Calculated properties

Q: What does MACE-MPA-0 (machine-learned potential) give for Au₅Li (space group P4/mmm, #123)?
A: The ΔEf is -0.2 eV atom⁻¹.

Task: estimate the PET-OMAD-S+D3(BJ) (machine-learned potential) result for LiGaSTe (space group Cc).
Answer: mean atomic volume 23 Å^3/atom